Calculated properties

| crystal | case | functional | remark | result |
|---|---|---|---|---|
| amorphous Al2O3 with 7.2×10¹⁴ OH/cm² | reaction O-H* + MoO2Cl2 → O-MoO2Cl* + HCl at a full inhibitor layer of butyltrihydroxysilane (bound by Si(nBu)(OH)3 + OH* → SiC4H11O3* + H2O; 3.6 per nm²), less one molecule per cell,, surface cell area 1.11 nm² | HSE06-D3(BJ)//r²SCAN+rVV10 | not checked against measurements; one patch of a glass that a learned potential made; the separated products may be too high; the slab has a lower form | energy of the separated products relative to the separated reactants -0.46 eV |
| amorphous SiO2 with a surface Si-CH3 density of 4.1 nm⁻² | etch step (*O)2Si(CH3)2 + HCl(g) → (*O)SiCl(CH3)2 + *OH (HCl breaking the Si-O back bond), central Si with r(Si–O) = 1.64, 1.65 Å and r(Si–C) = 1.84, 1.85 Å before reaction, scissile bond 1.65 Å, A_cell = 1.45 nm² | r²SCAN+rVV10 | not checked against measurements; may include the release of crowding strain; one patch of a glass that a learned potential made; one site of one small amorphous model | E(product) − E(separated reactants) 0.37 eV |
| H-covered Si(001)-(2×1) with rebonded SB step edges, apart from the reacting sites | reaction Cl* + H* → HCl(g) (recombinative desorption) at the two atoms of the upper terrace's last dimer (Si-Cl and Si-H), 4.73 nm² supercell | RPBE//r²SCAN+rVV10 | not checked against measurements; a bare dimer is flat rather than buckled in some state | ΔE_rxn (separated products) 2.50 eV; reaction energy, final state = products on the surface before desorption 2.42 eV; ΔE_des of the gaseous product 0.08 eV |
| reaction Mo(acac)2* + O* → Mo(acac)* + CH3C(O)2CHC(CH3)O* on Mo(321) | acac: acetylacetonate | optB88-vdW//rev-vdW-DF2 | this method puts whole depositions too far uphill | ΔE_rxn (species adsorbed separately) 0.42 eV |